| Crystal | Space group | System | Theory | Remark | Result |
|---|---|---|---|---|---|
| non-crystalline InGaZnO₄ formed by cooling at 3 kelvin per picosecond | - | O atom (bonded to 1 In and 3 Zn; 3.44 Å from the defect) at interstitial H (charge +1; as a hydroxyl; nearest metals Ga at 2.3 Å, Ga at 2.6 Å, In at 2.8 Å, Zn at 2.9 Å and In at 3.0 Å) | LAK on r2SCAN geometries | such values missed their lab check; a learned potential made the glass; includes a lasting rearrangement of the glass | quadrupole coupling C_Q of ¹⁷O -2.16 MHz |
| reactant complex of the gas-phase oxidative addition Ir(EtCp) + Cl2 → Ir(EtCp)Cl2 | - | multiplicity = 3 | ωB97X-D3(BJ) | - | entropy at 298 K and 1 bar relative to the separated reactants -126.8 J/(mol K); total Hirshfeld charge on the first reactant's atoms 0.01 e; net spin population on the first reactant's atoms 1.98 |
| HfZrO4 | Pc | Al on Zr's site next to F on O's site, polar orthorhombic phase, Hf and Zr in alternate (001) planes, charge -1, spin 1/2, on the O site with 1 Hf and 2 Zr at a mean 2.11 Å, about C1 symmetry, nucleus: Al with 5 O at 1.90 to 1.98 Å and 1 F at 1.93 Å, part of the defect, 3.95 Å from the atom with the most spin | PBEsol on HSE06 geometries | - | quadrupole coupling eQVzz/h of ²⁷Al 4.29 MHz; net spin on the atom (in its Voronoi cell) 0.001 electrons |
| low-cristobalite SiO₂ (101) facet terminated by single silanols at 4.9/nm² | - | Ga atom (in C2H7GaN; bonded to N and C, and to 2 O of the surface) of the adsorbed product of the step O-GaEt2* + NH3 → O-GaEt(NH2)* + C2H6 (earlier: GaEt3 binds at O-H and loses Et as C2H6), adsorbate coverage of 0.61 per nm² | r2SCAN ΔSCF on r2SCAN+rVV10 geometries | not checked against measurements; the product may have lower forms | core-level Ga 2p3/2 binding-energy shift (relative to Ga bonded to 3 C in gaseous GaEt3) 0.76 eV; initial-state part of the Ga 2p3/2 shift (relative to Ga bonded to 3 C in gaseous GaEt3) 0.98 eV; final-state (screening) part of the Ga 2p3/2 shift (relative to Ga bonded to 3 C in gaseous GaEt3) -0.22 eV |
| bare Ta(110) | - | ordered monolayer of the phosphonic acid C11H25O3P (R-PO(OH)2 → RPO3H* + ½ H2, R = undecyl) | rev-vdW-DF2 | not checked against measurements; a small difference, which magnifies errors | reaction energy per added molecule (on going from 3.72 to 4.35 per nm², negative if favourable) -3.5 eV; reaction energy per added molecule (on going from 4.35 to 5.21 per nm², negative if favourable) -3.5 eV |
| bare (0001) β-Si₃N₄ | - | F atom (in C4F5; bonded to C; F-C 1.29 Å; one of 3 alike) of reacted octafluorocyclobutane (split into C4F5 (on N and Si) and 3 × F (on Si)), adsorbate coverage of 0.67 per nm² | r2SCAN ΔSCF on r2SCAN+rVV10 geometries | not checked against measurements; the surface is metastable, as it has a lower form; other products may be lower | core-level F 1s binding-energy shift (relative to F bonded to C in gaseous C4F8) -0.72 eV; initial-state part of the F 1s shift (relative to F bonded to C in gaseous C4F8) 0.70 eV; final-state (screening) part of the F 1s shift (relative to F bonded to C in gaseous C4F8) -1.42 eV |
| product complex for the gas-phase protonolysis reaction WCl₄F + HF → WCl₃F₂ + HCl | - | S = 1/2 | ωB97M-V//ωB97X-D3(BJ) | not checked against measurements; strong spin-orbit coupling is left out | enthalpy at 298 K relative to the separated reactants -57.8 kJ/mol |
| CH₃CH₂CH₃ adsorbed on the Co/Si termination of CoSi₂(110) | - | - | optB88-vdW//rev-vdW-DF2 | the same calculation in rev-vdW-DF2 missed its lab check on binding energies | harmonic free energy of adsorption at 10 Pa (200 °C) 0.63 eV; harmonic free energy of adsorption at 10 Pa (300 °C) 0.85 eV; harmonic free energy of adsorption at 10 Pa (400 °C) 1.07 eV |
| antimony-doped 2H-MoTe₂ (P63/mmc) at a doping level of 2.6×10²⁰ atoms/cm³ (1% Te-site substitution) | - | layered crystal in bulk form, neutral dopant superlattice, r2SCAN+rVV10 cell parameters of the undoped host, SOC excluded | TASK on r2SCAN+rVV10 geometries | the same calculation in HSE06 missed its lab check | rise of the absorption edge (undoped host with as many holes in rigid bands) 0.056 eV; optical effective mass (undoped host with as many holes in rigid bands) 1.09 m_e; unscreened plasma energy (undoped host with as many holes in rigid bands) 0.572 eV |
| chd* → cyclo[CH₂CHCHCHCHCH]* + H* on Rh(111) at a CO precoverage of 7.9 nm⁻² | - | 1.01 nm² cell, chd: 1,3-cyclohexadiene | rev-vdW-DF2 | not checked against measurements | reaction energy (each species adsorbed separately) -0.27 eV |
| amorphous gallium-zinc oxide (1:1 Ga:Zn) | - | O atom (bonded to 3 Ga; 2.81 Å from the defect) at an O vacancy (charge 0; the missing O was bonded to 2 Ga and 1 Zn; nearest metals Ga at 1.7 Å, Zn at 1.9 Å, Ga at 2.9 Å, Ga at 3.0 Å and Ga at 3.6 Å) | LAK on r2SCAN geometries | such values missed their lab check; a learned potential made the glass; includes a lasting rearrangement of the glass | quadrupole coupling C_Q of ¹⁷O 5.30 MHz |
| RuAl | Pm-3m | randomly placed Hf atoms on Al sites, 2.8 per 100 lattice sites, or 6% of the Al sites, atoms at rest, averaged over directions | PBEsol + Kubo-Greenwood | - | residual resistivity 11.0 μΩ cm; residual resistivity per defect concentration 3.9 μΩ cm per % of sites |
| hydrolytic Si–O cleavage facilitated by aqueous F⁻ in a Si(OSiH₃)₃-OH cluster representing SiO₂ | - | 3 additional explicit waters, etchant concentration 1 mol/L, associative mechanism, alternative to the lowest-energy path located | ωB97M-V/SMD//B3LYP-D4 | this method missed its lab check | Gibbs energy barrier at 25 °C (largest rise from the reactants or any minimum reached first) 75.4 kJ/mol |
| zinc-blende SiGe | F-43m | V_Ge-C_Si, ordered-alloy cell, N↑ − N↓ equivalent to 0 μB with defect charge 0 and 1 μB with defect charge -1 | HSE | the same atoms are lower as another defect; the spin is unsure; may be a broken-symmetry spin state | mass-weighted displacement ΔQ between the charge states (0/-1) 5.49 amu^½ Å; largest displacement of an atom between the charge states (0/-1) 0.51 Å |
| adsorbed SiHI₂ on tetragonal WSi₂(112) (Si termination, 8.0 Cl/nm² preadsorbed) | - | A = 1.24 nm² | rev-vdW-DF2 | the surface itself rearranges; the layer rearranges into a lower form than its reference; the layer has a lower arrangement that the search missed; may include a further rebuilding of the surface | shortest bond from adsorbate Si to surface Si 2.43 Å; longest I-Si bond length within the adsorbate 2.48 Å; Si-H bond length within the adsorbate 1.49 Å |
| zinc-blende GaP | - | V_Ga-Si_Ga, q = 0, S = 1, approx. Cs point group | DD-PBE0 on HSE06 geometries | - | net spin on all the Ga atoms 0.20 electrons; net spin on all the P atoms 1.80 electrons; net spin on all the Si atoms 0.00 electrons |
| MnCl₂(10-14) facet | - | reaction Mn(OiPr)* + Cl* → Mn vacancy + MnCl(OiPr)(g) at a top Mn atom (originally bonded to 5 Cl), cell area 1.58 nm² | r2SCAN+rVV10 | not checked against measurements | desorption energy of the etch product 3.13 eV |
| SiH₄* dissociating to SiH₃* + H* on Ru(0001) at 3.1 Me-amd/nm² | - | 1.59 nm² cell, Me-amd: N,N'-dimethylacetamidinate | RPBE//rev-vdW-DF2 | any barrier to entering the layer is left out | energy of the transition state relative to the gas-phase reactant -0.28 eV |
| second transition state of Ti-O bond rupture in the wet etching of TiO₂ by aqueous HF₂⁻ (cluster model Ti(OH)₃-OTi(OH)₃) | - | 6 further explicit waters, etchant at 1 mol/L, a path on which the metal first binds the new group; at this point: Ti-F forms | B3LYP-D4/C-PCM | - | Ti-O distance (bond to the leaving group) 1.893 Å; magnitude of the imaginary frequency 63 cm-1; Ti-F distance (forming bond) 3.030 Å; angle between the forming bond and the bond to the leaving group 72 degrees |
| amorphous HfO₂ (6.7 OH per nm²) after substitution of F for OH at 3.3 per nm² | - | recoil ejection of F from the surface, F bonded to 2 Hf atoms of the slab and 1.93 Å lower than the highest atom, initial velocity along the outward normal, 1.19 nm² supercell, T = 0 K | HSE06 on r2SCAN geometries | not checked against measurements; a learned potential made the glass | frozen-atom removal energy (to take neutral F far away with every atom frozen) 7.39 eV |
| N in-diffusion saddle point for the Si termination of ZrSi₂(021) | - | axes c < a < b, 1.6 N atoms/nm², between its most stable site on the surface and that up to 2.58 Å deep | rev-vdW-DF2 | - | distance from N to the nearest Zr 2.21 Å |
| rock salt Al0.75Sc0.25N with C on 2.08% of the anion sites and O on 2.08% of the anion sites | - | 0 GPa, Al₃₆Sc₁₂CN₄₆O quasirandom supercell, single configuration | r2SCAN+rVV10 | the same calculation in HSE06 missed its lab check | calculated band gap (counting any defect levels) 2.1 eV |
| ferroelectric LiNbO₃ | - | Feᵢ | r2SCAN with HSE06 band edges | a lower state may be missing; a charge may not be stable; the carriers may be the host's own; a further charge may be stable | highest stable charge 6 e |
| Re at the Cu(111)/3C-SiC(111) coincidence interface with Si-terminated SiC | - | area per solute 0.72 nm², supercell with 13:9 surface cells, rotation angle 13.9°, in-plane strains in SiC of -1.4% and -1.4% | GGA-PBEsol | not checked against measurements; an idealized interface, with no sites tried inside the SiC | segregation energy from a substitutional site in bulk Cu (negative if bound) (most stable site) -1.11 eV |